Compound  Symmetry  System  Functional  Remark  Mean phonon-defect scattering rate from the force-constant change alone (2 THz) [ns⁻¹]  Mean phonon-defect scattering rate from the force-constant change alone (3 THz) [ns⁻¹]  Mean phonon-defect scattering rate from the force-constant change alone (4 THz) [ns⁻¹]  Mean phonon-defect scattering rate from the force-constant change alone (6 THz) [ns⁻¹]  Mean phonon-defect scattering rate from the force-constant change alone (8 THz) [ns⁻¹]  Mean phonon-defect scattering rate from the force-constant change alone (12 THz) [ns⁻¹]
3C-SiC  F$\bar{4}$3m  As$_{C}$ defect, defects of charge +1 at 1 × 10²⁰ cm⁻³, no scattering by free electrons or holes  r2SCAN + T-matrix and Boltzmann transport  this method missed its lab check on dopants that give free carriers; the defect's scattering is probably a little low  0.035  0.20  0.82  6.9  69  59